First-principles data

| Crystal | Case | Theory | Contribution of lithium 2s atomic orbitals to the molecular orbital holding the excess electron in the relaxed anion [%] | Excess-electron orbital weight outside the occupied free-atom shells (relaxed anion) [%] | rms radius of the anion orbital holding the extra electron after geometry relaxation [Å] |
|---|---|---|---|---|---|
| gaseous LiBr | name: lithium bromide | ωB97M-V//ωB97X-D3(BJ) | 75 | 21 | 3.4 |